1. tetragonal CoGaCrO₄ (P4₁22): r2SCAN+U shifted to the HSE06 gap zero-frequency electronic refractive index 2.02, ε_inf 4.08, n at 589 nm 2.07, long-wavelength Δn 0.005, birefringence at a wavelength of 589 nm 0.007, νd 31
2. tetragonal CeOAt (P4/nmm): r2SCAN+rVV10 shifted to the HSE06 gap zero-frequency electronic refractive index 2.06, ε_inf 4.23, n at 589 nm 2.10, long-wavelength Δn 0.088, birefringence at a wavelength of 589 nm 0.096, νd 36